First-principles data

BPSe₄ (No. 82), Be_{B} defect / the study of a defect (r2SCAN+rVV10, against HSE06's band edges) / defect formation enthalpy at mid-gap EF under the growth conditions most favourable to the defect -0.01 eV
SnGeS3 (P21/c), P on S's site / the study of a defect (r2SCAN+rVV10, against HSE06's band edges, with one trapped carrier's self-interaction removed) / defect formation enthalpy at mid-gap EF under the growth conditions most favourable to the defect 0.34 eV
ZnAl2S4 (Fd-3m), interstitial H / the study of a defect (r2SCAN, against HSE06's band edges) / defect formation enthalpy at mid-gap EF under the growth conditions most favourable to the defect 1.91 eV
CuTa₃O₈ (No. 15), N_{O} defect / the study of a defect (r2SCAN, against HSE06's band edges, with one trapped carrier's self-interaction removed) / defect formation enthalpy at mid-gap EF under the growth conditions most favourable to the defect 2.54 eV